DFT results

* NaMgZnAlTe₄ (I4̄): r2SCAN meta-GGA density 4.14 g/cm^3, energy relative to competing phases 46 meV atom⁻¹, cohesive energy (E_coh) 2.90 eV per atom
* actinium rhodium silicide AcRhSi₃ (Cmmm): r2SCAN meta-GGA density 6.76 g/cm^3, energy relative to competing phases 157 meV atom⁻¹, cohesive energy (E_coh) 5.22 eV per atom, density of states at the Fermi level 0.53 per eV per atom
* calcium manganese nitride Ca₂Mn₂N₃ (C2/m): r2SCAN meta-GGA density 4.14 g/cm^3, energy relative to competing phases 10 meV atom⁻¹, cohesive energy (E_coh) 4.47 eV per atom, density of states at the Fermi level 0.13 per eV per atom
* calcium zinc hafnium oxide CaZnHf₂O₆ (R3̄): HSE06 hybrid DFT theoretical direct gap E_g^dir 6.09 eV